Computed values

Task: estimate the r2SCAN on r2SCAN+rVV10 geometries result for a surface Ti atom (bonded to 5 N, and to N of the adsorbate; 0.1 Å below the adsorbate-free surface's top heavy atom) beside intact adsorbed imidazole on bare TiN(100) (coverage 0.86 per nm²) (remark: the hole is probably overscreened in this small cell).
Answer: Bader charge of Ti (with the core hole, counting its charge) 1.50 e

Task: estimate the r2SCAN on r2SCAN+rVV10 geometries result for a surface Ti atom (bonded to H and 8 Si; level with the adsorbate-free surface's top heavy atom) beside intact adsorbed SiHMe3 on pristine C54 TiSi2(001) (θ = 0.64 nm⁻²) (remark: the thin slab distorts; the surface is metastable, as it has a lower form; at best metastable, as a reacted form is lower).
Answer: Bader charge of Ti (ground state) 1.25 e and Bader charge of Ti (with the core hole, counting its charge) 0.84 e